Computed values

According to PBEsol, polar Pca2₁ Hf0.5Zr0.5O2 containing Be on 3.12% of cation sites together with compensating O-site vacancies on 1.56% of O sites (one Zr16Hf15BeO63 quasi-random supercell as a single-domain (111) film, equibiaxial strain of -2%, Voigt axes set with 1 on the long axis and 3 on the polarization vector counted from the fluorite structure) (remark: not checked against measurements) has a C44 of 84 GPa, a C55 of 86 GPa and a C66 of 119 GPa.

At the rev-vdW-DF2 level, the band of the symmetric Si-C stretch of CH3 bonded to Si (one mode per cell) at the reacting site after the step C-H* + SiMe3(NMe2) → C-SiMe3* + HNMe2 on diamond C(111):H surface (one H per top-layer C) (A_cell = 0.9 nm²) (remark: the product may have lower forms) shows a band position (harmonic approximation) of 620 1/cm.